Calculated properties

At the r²SCAN+rVV10 level, the reaction Zn(THF)* + THF(g) → Zn(THF)2* at a top Zn atom (originally bonded to 4 F and 1 O) on fluorinated (10$\bar{1}$0)-oriented wurtzite ZnO, fluorine areal density 11.9×10¹⁴ cm⁻² (1.34 nm² supercell) (remark: not checked against measurements; the surface is metastable, as it has a lower form) shows a ΔE of ligand uptake of -1.24 eV.